Simulation summary

DFT (r2SCAN) gives Ge$_{5}$Si$_{2}$C in Cmm2 a volume per atom of 19 Å³/atom.
DFT (r2SCAN) gives the Ba-Au-Sn compound BaAuSn in P6$_{3}$/mmc ((11$\bar{2}$0) in-plane biaxial strain of +0.75%) a volume per atom of 32 Å³/atom.